DFT results

We ran r2SCAN on the (1 1 2) face of U-Pt-Zn compound UPtZn [Pnma, No. 62] and found that its work function is 3.53 eV.
We ran r2SCAN on the (0 0 1) face of Nd-Ni-Bi compound Nd5Ni2Bi [I4/mcm, No. 140] and found that its work function is 3.57 eV.
We ran r2SCAN on the (2 1 1) face of Zr-Ni-Ir compound ZrNiIr [Imma, No. 74] (without spin polarization) and found that its work function is 4.14 eV.
We ran r2SCAN on the (1 0 2) face of sodium nickel arsenide NaNi4As3 [P4/mmm, No. 123] (without spin polarization) and found that its work function is 4.24 eV.
We ran r2SCAN on the Zr2CN(10-14) surface [R-3m, No. 166] and found that its work function is 2.76 eV.
We ran r2SCAN on the (100) surface of BaAgIn4 [Cmcm] and found that its work function is 3.60 eV.
We ran r2SCAN+rVV10 on the (0 1 1) face of barium bismuth sulfide Ba4BiS2 [Cmcm, No. 63] and found that its work function is 2.20 eV.
When the (110) surface of Yb3AlO [Pm-3m] is calculated with r2SCAN, the work function is 2.48 eV.
When the (210) surface of Mn3CoSi [P213] is calculated with r2SCAN, the work function is 4.19 eV.
When the (131) surface of ScPt2Si [Cmcm] is calculated with r2SCAN+rVV10, the work function is 4.35 eV.
When the (1 1 1) face of zirconium nitride Zr2N [P42/mnm, No. 136] is calculated with r2SCAN, the work function is 3.87 eV.
We ran r2SCAN on the (0001) face of Sc-Rh-Zn compound Sc3Rh4Zn [R-3m, No. 166] and found that its work function is 4.23 eV.
When the (0 0 1) face of yttrium copper silicide YCuSi2 [Cmcm, No. 63] is calculated with r2SCAN, the work function is 3.97 eV.
When the (10-11) face of Sr-In compound SrIn3 [P63/mmc, No. 194] is calculated with r2SCAN, the work function is 3.70 eV.
We ran r2SCAN on the (1 0 0) face of Pd-Au-Al compound Pd4Au3Al [I4/mmm, No. 139] and found that its work function is 5.04 eV.
We ran r2SCAN on the (331) surface of NbNi2 [Fd-3m] and found that its work function is 4.21 eV.